triclinic Cd$_{4}$ZnHgTe$_{6}$ (space group P1) by r²SCAN -> V/N 34 Å3/atom